With PBE0-D3(BJ)//ωB97X-D3(BJ), we obtain for the gas-phase ion-pair formation e⁻ + Hf(OMe)3(OSiMe3) → Hf(OMe)2(OSiMe3)⁺ (rearranged) + OCH3⁻ + e⁻ (remark: not checked against measurements) a thermochemical threshold energy at 0 K of 9.13 eV. Calculations on the Ni$_\text{Si}$ defect in zinc blende carborundum (3C polytype, charge +1, spin 1/2, about C3v symmetry, nucleus: Si with 4 C at 1.87 to 1.89 Å, 3.13 Å from the atom with the most spin, mean of 3 alike) with HSE (remark: the isotropic part lacks core polarization) yield a principal ²⁹Si hyperfine value (smallest in size) of -11.0 MHz, a principal ²⁹Si hyperfine value (middle in size) of -11.1 MHz and a principal ²⁹Si hyperfine value (largest in size) of -17.2 MHz. With r²SCAN on HSE06 geometries, we obtain for the (B$_\text{Si}$ + V$_\text{O}$) complex in hafnon (hafnium orthosilicate) (charge 0, spin 1/2, about Cs symmetry) a net spin on all the B atoms of 0.07 electrons, a net spin on all the Hf atoms of 0.61 electrons, a net spin on all the O atoms of 0.31 electrons and a net spin on all the Si atoms of 0.01 electrons. Calculations on a Si dangling bond (backed by three C) near the interface of nitrided SiO2 on the polar faces of 4H-SiC (0.7 Å into the 4H-SiC from interface 1, the Si face, (0001), of 4H-SiC against nitrided SiO2, total charge 0, reaction: Si• + HCl → Si-Cl + H) with r²SCAN + transition-state theory with a kT/h prefactor (remark: one path at one site in one model; not checked against measurements) yield a log10 of the zero-point-corrected reverse rate per second (at 125 °C) of 4.6 and a log10 of the zero-point-corrected reverse rate per second (at 400 °C) of 8.2. With RPBE ΔSCF on r²SCAN+rVV10 geometries, we obtain for a C atom (in CH3O; bonded to 3 H and O) of reacted Si(nPr)(OMe)3 (split into C5H13O2Si (on W) and CH3O (on W)) on bare W(110) (coverage 0.67 per nm²) (remark: its lab check passed, but had no case like this; other products may be lower) a core-level C 1s binding energy (from the Fermi level, calibrated to one measured line) of 285.96 eV. Calculations on the reaction NH3(g) + C2H5* → NH2* + C2H6(g) (exchange with a surface group; the molecule's H atom bonds to the surface group's C atom, and the rest of the molecule stays on the surface) at a surface Al atom on otherwise adsorbate-free AlN(10$\bar{1}$0) (a neighbouring N bears H, 1.23 nm² cell) with transition-state theory on r²SCAN+rVV10 (remark: not checked against measurements) yield a log10 of the rate of crossing the barrier in s⁻¹ (from the gas at 1 Torr, per free site, 1100 °C) of 4.4, a log10 of the rate of crossing the barrier in s⁻¹ (from the gas at 1 Torr, per free site, 1350 °C) of 4.2, a log10 of the rate of crossing the barrier in s⁻¹ (from the gas at 1 Torr, per free site, 1600 °C) of 4.1, a log10 of the rate constant of crossing the barrier in s⁻¹ (from the adsorbed state, 1100 °C) of 7.8, a log10 of the rate constant of crossing the barrier in s⁻¹ (from the adsorbed state, 1350 °C) of 8.7 and a log10 of the rate constant of crossing the barrier in s⁻¹ (from the adsorbed state, 1600 °C) of 9.3. Calculations on silicon dioxide (P4$_1$2$_1$2) (α-cristobalite structure, in shear on (010) along [100], other stresses relaxed) with r²SCAN yield a strain energy (at 42% shear strain) of 209.7 meV/atom, a strain energy (at 45.5% shear strain) of 248.2 meV/atom, a strain energy (at 49% shear strain) of 291.3 meV/atom and a strain energy (at 52.5% shear strain) of 338.6 meV/atom. Calculations on the (Ca$_\text{Hf}$ + Nb$_\text{Hf}$) complex in m-hafnium dioxide (charge -1, atom: Ca with 7 O at 2.20 to 2.39 Å, part of the defect) with HSE06 ΔSCF on r²SCAN geometries (remark: such values missed their lab check, which had only other elements) yield a core-level Ca 2p binding-energy shift (relative to Ca on Hf's site at charge -2) of 0.39 eV.